1. Cu2 S3 Se1 Sn1 Zn1 (space group P1): r²SCAN cell volume per atom 21 Å3/atom
2. SrNbP2O8 (space group C2/m): GGA-PBEsol bulk modulus B_0 67 GPa
3. As2 O2 Se1 (space group I4/mmm): MACE-MPA-0 (machine-learned potential) cell volume per atom 15 Å3/atom
4. Rh2 Zr1 (space group P6_3/mmc): N12 DOS within ~0.2 eV of E_F 0.538 states/eV per atom
5. O6 Pb1 S1 W1 (space group P3): GGA-PBEsol crystallographic density D_x 6.569 g/cm3, average nearest-neighbor distance 1.740 Å, unit-cell parameter a 5.367 Å, lattice constant c 5.261 Å, mean distance d_avg of the 9 nearest atoms from the Pb site 2.758 Å
6. Sc2ZrGa (space group Pmmm): PET-OMat-S (machine-learned potential) (remark: without LO-TO splitting) ω_max(Γ) 217 cm⁻¹
7. Co1 Mn1 Te1 (space group F-43m): r²SCAN unit-cell parameter a 5.845 Å, crystallographic density D_x 8.030 g/cm3, average nearest-neighbor distance 2.531 Å, shortest Mn–neighbor distance in the first coordination shell 2.531 Å, longest Mn bond length in the first coordination shell 2.531 Å
8. ordered Mg0.25Zn0.75O (space group Cmcm): MACE-MPA-0 (machine-learned potential) cell volume per atom 13 Å3/atom
9. C2 Si1 Ti1 (space group R3m): GGA-PBEsol heat of formation -0.1 eV per atom
10. Mo2 P4 Ta1 W1 (space group Amm2): GGA-PBEsol heat of formation -0.8 eV per atom
11. rock-salt SnTe (space group Fm-3m), -2.25% uniaxial strain along [001]: LDA (remark: without LO-TO splitting) ω_max(Γ) 59 cm⁻¹; vs measured: unstrained SnTe (rock salt, Fm-3m): zone-centre TO phonon 3.2 meV, or 25.8 cm⁻¹ (4 K)
12. Cu1 Ta4 (space group Fmmm): HSE06 calculated electronic band gap 0.0 eV
13. Ag1 Mo1 Ru1 (space group I4mm): LAK calculated electronic band gap 0.0 eV
14. Cu1 P2 Y1 (space group I-4m2): HSE06 (remark: doubtful) Fermi velocity averaged over the Fermi surface 6.095 10⁵ m/s
15. CdZnSnSe4 (space group I-4): GGA-PBEsol electron effective mass 0.10 m₀
16. ordered In0.8Ga0.2As0.8Sb0.2 (space group R3m): HSEsol calculated electronic band gap 0.0 eV
17. Ag2 Au1 Zr1 (space group I-4m2): GGA-PBEsol stiffness matrix element C13 140.1 GPa, stiffness matrix element C33 151.9 GPa, stiffness matrix element C44 77.23 GPa, free-carrier plasma energy averaged over all directions 4.551 eV, ω_p (basal plane) 4.864 eV, Drude plasma energy ħω_p along the c axis 3.851 eV
18. MgMoBr6 (space group R-3): HSE06 magnetic moment per atom 0.2 μB per atom
19. C1 In1 Zr2 (space group R-3m): GGA-PBEsol DOS within ~0.2 eV of E_F 0.296 states/eV per atom, Fermi velocity averaged over the Fermi surface 5.248 10⁵ m/s, VRH shear modulus G 81.53 GPa, Hill Young's modulus E_H 201.5 GPa, stiffness matrix element C11 267.4 GPa, stiffness matrix element C12 62.57 GPa
20. Y2CrN (space group R-3m), +3% biaxial strain in the (0001) plane: SevenNet-l3i5 (machine-learned potential) E_strain 12.22 meV/atom, mean in-plane stress σ_∥ (positive = tensile) 3.083 GPa
21. CdSe (space group P3221): LDA calculated electronic band gap 0.3 eV; vs measured: CdSe (phase not stated): band gap 1.74 eV (bulk, direct)
22. Se2 Zr1 (space group P2_1/m): HSE06 cell volume per atom 23 Å3/atom
23. As1 Br1 Te1 (space group P6_3mc): PET-OMat-S+D3(BJ) (machine-learned potential) bulk modulus B_0 25 GPa
24. Cu2 Sr1 Zn1 (space group R-3m): GGA-PBEsol electrical resistivity at 300 K 10 micro-ohm cm
25. Cu1 Rh1 Si1 Zn1 (space group F-43m): HSE06 (remark: without LO-TO splitting) ω_max(Γ) 257 cm⁻¹
26. Co1 La1 Ni1 P2 (space group I-4m2), +2% biaxial strain in the (001) plane: HSE12 (remark: doubtful: it relaxed to a cell whose proportions differ from the given one's by over 8%) DOS within ~0.2 eV of E_F 0.188 states/eV per atom, near-E_F spin polarization -33.31 %, largest atomic spin magnetic moment 1.827 μB, E_strain -4.264 meV/atom, mean in-plane stress σ_∥ (positive = tensile) -2.467 GPa
27. Zn2Sb2O7 (space group C2/c), on the lattice of Zn2V2O7: r²SCAN average nearest-neighbor distance 1.876 Å, mean distance d_avg of the 4 nearest atoms from the Sb site 1.879 Å
28. H6 Ir1 Li1 Pb1 (space group F-43m): TASK electron effective mass 0.49 m₀
29. Ni2As (space group P4/nmm): LDA DOS within ~0.2 eV of E_F 0.883 states/eV per atom
30. zinc-blende ZnSe (space group F-43m), +3% uniaxial strain along [001]: GGA-PBEsol (remark: doubtful) static ε_r 10; vs measured: unstrained ZnSe (sphalerite, F-43m): static permittivity 9.12 (single crystal, free (constant stress))
31. β-Al2TiO5, -2.4% uniaxial strain along [010]: MACE-MPA-0 (machine-learned potential) E_strain 5.373 meV/atom, σ_uniaxial (tensile > 0) -6.827 GPa
32. Al2 Bi3 Ga2 P1 (space group R3m): PET-MAD-S 1.6 (machine-learned potential) VRH shear modulus G 25.78 GPa, Hill Young's modulus E_H 65.50 GPa, stiffness matrix element C11 82.99 GPa, stiffness matrix element C12 30.38 GPa, stiffness matrix element C13 25.31 GPa, stiffness matrix element C33 100.3 GPa